Computed values

Formula & Space group & Method & Result \\
\hline
Ge1 Pt1 Te1 & Pca21 & r2SCAN+D4 & conduction-band density of states effective mass 0.78 m₀; minimum energy separation to the next conduction band for states near the CBM 0.18 eV; lightest principal electron mass 0.38 m₀; heaviest principal electron mass 0.78 m₀; vertical energy gap from the conduction band edge to the next band up 0.43 eV; m*_DOS,h 0.70 m₀ \\
chalcopyrite CaGeN2 & - & DFT (r2SCAN) & conduction-band density of states effective mass 0.32 m₀; lightest principal electron mass 0.29 m₀; heaviest principal electron mass 0.35 m₀; vertical energy gap from the conduction band edge to the next band up 1.25 eV; m*_DOS,h 1.18 m₀; minimum eigenvalue of the hole effective-mass tensor 0.49 m₀ \\
H1 Se1 Tl1 & P21/m & DFT (r2SCAN) & conduction-band density of states effective mass 0.60 m₀; lightest principal electron mass 0.28 m₀; heaviest principal electron mass 0.61 m₀; vertical energy gap from the conduction band edge to the next band up 0.41 eV; m*_DOS,h 0.37 m₀; minimum eigenvalue of the hole effective-mass tensor 0.20 m₀ \\
Br1 Hg1 I1 & Pmmn & r2SCAN+rVV10 & conduction-band density of states effective mass 0.23 m₀; lightest principal electron mass 0.19 m₀; heaviest principal electron mass 0.28 m₀; vertical energy gap from the conduction band edge to the next band up 1.43 eV; m*_DOS,h 1.56 m₀; minimum eigenvalue of the hole effective-mass tensor 0.38 m₀ \\
paratellurite (TeO2) & - & DFT (r2SCAN) & conduction-band density of states effective mass 2.68 m₀; lightest principal electron mass 0.99 m₀; heaviest principal electron mass 1.33 m₀; vertical energy gap from the conduction band edge to the next band up 1.17 eV; m*_DOS,h 6.81 m₀; minimum eigenvalue of the hole effective-mass tensor 2.28 m₀ \\
anti-Ruddlesden-Popper Ca4Sb2O & I4/mmm & r2SCAN+rVV10 & conduction-band density of states effective mass 0.32 m₀; lightest principal electron mass 0.19 m₀; heaviest principal electron mass 1.06 m₀; vertical energy gap from the conduction band edge to the next band up 0.57 eV; m*_DOS,h 0.89 m₀; minimum eigenvalue of the hole effective-mass tensor 0.41 m₀ \\
Li1 P1 S4 Zn1 & I-4 & DFT (r2SCAN) & conduction-band density of states effective mass 1.29 m₀; lightest principal electron mass 0.81 m₀; heaviest principal electron mass 1.65 m₀; vertical energy gap from the conduction band edge to the next band up 1.21 eV; m*_DOS of holes (r2SCAN) 1.68 m₀; minimum eigenvalue of the hole effective-mass tensor 1.02 m₀ \\
brannerite-type CdV2O6 & C2/m & DFT (r2SCAN) & conduction-band density of states effective mass 6.71 m₀; lightest principal electron mass 1.49 m₀; heaviest principal electron mass 7.50 m₀; vertical energy gap from the conduction band edge to the next band up 0.35 eV; m*_DOS,h 2.50 m₀; minimum eigenvalue of the hole effective-mass tensor 0.90 m₀ \\
Ag4 Cl1 I3 & Pm-3m & r2SCAN+rVV10 & conduction-band density of states effective mass 0.31 m₀; lightest principal electron mass 0.31 m₀; heaviest principal electron mass 0.31 m₀; vertical energy gap from the conduction band edge to the next band up 0.73 eV; m*_DOS,h 1.39 m₀; minimum eigenvalue of the hole effective-mass tensor 0.45 m₀ \\
thallium iron selenide (TlFeSe2) & C2/m & DFT (r2SCAN) & conduction-band density of states effective mass 6.59 m₀; lightest principal electron mass 3.25 m₀; heaviest principal electron mass 7.04 m₀; vertical energy gap from the conduction band edge to the next band up 0.07 eV; m*_DOS,h 2.43 m₀; minimum eigenvalue of the hole effective-mass tensor 0.93 m₀ \\
spinel Lu2MgSe4 & - & r2SCAN+rVV10 & conduction-band density of states effective mass 0.38 m₀; lightest principal electron mass 0.40 m₀; heaviest principal electron mass 0.40 m₀; vertical energy gap from the conduction band edge to the next band up 0.54 eV; m*_DOS,h 2.06 m₀; minimum eigenvalue of the hole effective-mass tensor 0.89 m₀ \\
potassium tin antimonide (KSnSb) & R3m & r2SCAN+rVV10 & conduction-band density of states effective mass 1.05 m₀; lightest principal electron mass 0.23 m₀; heaviest principal electron mass 0.57 m₀; vertical energy gap from the conduction band edge to the next band up 1.43 eV; m*_DOS,h 0.91 m₀; minimum eigenvalue of the hole effective-mass tensor 0.14 m₀ \\